| Crystal | Symmetry | Method | Remark | Enthalpy of formation [eV atom⁻¹] |
|---|---|---|---|---|
| VNa₂AgSe₄ | I-42m | PET-OMat-S+D3(BJ) (machine-learned potential) | - | -0.61 |
| GaAlZnNiSc₄ | R3m | DFT-PBEsol | - | -0.50 |
| ZrV5Cr2 | I4/mmm | r²SCAN+rVV10 | - | 0.25 |
| BiSb₇O₁₂ | P1 | SevenNet-l3i5+D3(BJ) (machine-learned potential) | - | -1.34 |
| K2LaSbTe3S | Pm | DFT-r2SCAN | - | -1.26 |
| SbScO₃ | R3m | r²SCAN+rVV10 | doubtful: it includes the strain energy of another functional's geometry | -2.66 |
| Sn₂HgNiU₂ | P-6m2 | SOGGA11 | doubtful | 0.18 |
| Ta₂Ba₃O₃S₄ | P6₃ | DFT-HSE06 | - | -2.29 |
| C12H12N2S2 | P-1 | r²SCAN+D3(BJ) | - | -0.06 |
| Sr3Y2MoO9 | P-3m1 | DFT (LDA) | doubtful: it includes the strain energy of another functional's geometry | -3.33 |
| YNi3Si2 | P6/mmm | RPA@r²SCAN | - | -0.66 |
| Au6CdSb | Pmm2 | DFT-PBEsol | - | -0.05 |